Simulation summary

Within r²SCAN+rVV10, CH2 on trimethylsilylated α-cristobalite SiO2(101) (2.4 OSiMe3 and 2.4 OH per nm²) (coverage 0.61 per nm², intact) (remark: distant slab atoms move, so it may depend on the cell's size; one of several forms of this termination; at best metastable, as a reacted form is lower in r2SCAN+rVV10) is found to have a surface preparation energy (distortion to the adsorption geometry) of 0.06 eV, an E(adsorbate in adsorbed geometry) − E(relaxed free adsorbate) of 0.00 eV, an adsorbate-surface interaction energy E_int at the adsorbed geometry of -0.31 eV, a non-local dispersion part of the adsorption energy of -0.15 eV, a ZPE change on adsorption of 0.06 eV and a maximum adsorbate vibrational wavenumber (harmonic approximation) of 3344 cm^-1.

The reaction Hf(dmae)* + 3 F* → Hf vacancy + HfF3(dmae)(g) (dmae = 2-dimethylaminoethoxide) at a top Hf atom (originally bonded to 6 F) on (100) surface of HfF4 (1.52 nm² cell) was studied in r²SCAN+rVV10 (remark: not checked against measurements), where its E_des(etch product) equals 4.49 eV.

Migration of the O interstitial in TaB2 (#191) was studied in RPBE on rescaled r²SCAN geometries (remark: not checked against measurements; the real crystal is probably full of vacancies, unlike this ideal one; a lower path may have been missed), where its E_m in the (001) plane (w/o ZPE) equals 0.84 eV and its diffusion barrier in the (001) plane with r2SCAN zero-point correction equals 0.79 eV.

Within r²SCAN on HSE06 geometries, an interstitial Rh atom (Rh_i) in β-Si3N4 (charge -2, spin 1/2, about C3h symmetry, nucleus: Si with 4 N at 1.73 to 1.75 Å, 3.08 Å from the atom with the most spin, mean of 6 alike) (remark: this charge is never the stable one; the isotropic part lacks core polarization) is found to have an A_iso(²⁹Si) of 2.41 MHz and a ²⁹Si dipolar hyperfine coupling T (A∥ = a_iso + 2T) of -0.30 MHz.

As measured, ZnO (P63mc) has a defect level above the valence band of 450 meV (for Au, acceptor, on Zn site). Within DD-r²SCAN, Au substituting for Zn (Au_Zn) in wurtzite ZnO (#186) (net spin 1 μB at charge 0 and 0 μB at charge -1) is found to have a (0/1-) defect level above the top of the valence band of 1.93 eV and a (0/1-) defect level below the bottom of the conduction band of 1.42 eV.

Within transition-state theory on r²SCAN+rVV10, the etch step *Ru + *O → RuO(g) (the Ru is an adatom, and takes O from the terrace) on O-covered Ru(10-10) (1.1 O atoms per nm² on the terrace) (0.92 nm² cell) (remark: not checked against measurements; a structure isn't fully relaxed; its electronic state is in doubt; r2SCAN+rVV10's magnetism here may be an artefact; the products lie above the transition state) is found to have a log10 of the rate constant for crossing the barrier (in s⁻¹) at 25 °C of 0.3, a log10 of the rate constant for crossing the barrier (in s⁻¹) at 250 °C of 5.8 and a log10 of the rate constant for crossing the barrier (in s⁻¹) at 600 °C of 8.7.

Within r2SCAN, an In atom (bonded to 6 O; 2.52 Å from the defect) at interstitial H (charge +1; as a hydroxyl; nearest metals Zn at 2.5 Å, In at 2.5 Å, Ga at 2.7 Å, In at 2.7 Å and In at 2.9 Å) in amorphous phase of In-Ga-Zn-O with 2:1:1 cation stoichiometry (remark: such values missed their lab check, which had only other elements; a learned potential made the glass; includes a lasting rearrangement of the glass; the sign means little, as η is near 1) is found to have a nuclear quadrupole interaction constant C_Q(¹¹⁵In) of -199 MHz and a quadrupole asymmetry parameter η of 0.98.

Within binary-encounter-Bethe (BEB) theory on G0W0 levels//ωB97X-D3(BJ), gaseous ZrCl4(thf) (name: tetrachloro(tetrahydrofuran)zirconium) (remark: not checked against measurements) is found to have an electron-impact TICS at 100 eV of 29.2 Å², an electron-impact TICS at 200 eV of 22.9 Å², an electron-impact TICS at 500 eV of 13.3 Å² and an electron-impact TICS at 1000 eV of 8.04 Å².

An O atom (bonded to 4 Zn at 1.98 to 2.01 Å) in Ga-Zn-O in the amorphous phase (Ga:Zn at. ratio 1:5) (defect-free, quenched sample 6) was studied in r²SCAN with semicore states (remark: such values missed their lab check; a learned potential made the glass), where its ¹⁷O quadrupole coupling constant (C_Q) equals -1.81 MHz.

Within HSE06 ΔSCF on r²SCAN+rVV10 geometries, an N atom (bonded to 2 H and C) of intact adsorbed aniline on bare Si(111), with adatoms and rest atoms (2×2) (coverage 0.65 per nm²) (remark: not checked against measurements; the real surface's full reconstruction is left out) is found to have a shift in nitrogen 1s binding energy from that of nitrogen bonded to 2 H and C in gaseous aniline of -1.14 eV.

interstitial H near the interface of amorphous Al2O3 on ZnO(11-20) (5.5 Å into the ZnO from interface 1, bonded to 1 O at charge +1, bonded to 3 Zn at charge -1) was studied in TASK (remark: one site in one model; the same calculation in HSE06 missed its lab check), where its effective correlation energy U (negative for negative-U behavior), charge state 0 equals -2.09 eV.

ferromagnetic Ni(111) with one Ni atom at a depth of 4.0 Å replaced by H (H sits at the side of the vacancy, whose formation is included) was studied in BEEF-vdW on rescaled rev-vdW-DF2 geometries (remark: the same calculation in rev-vdW-DF2 missed its lab check on pure metals), where its substitutional energy of H in place of Ni (H from ½ H2 gas, Ni to FM bulk Ni) equals 1.53 eV.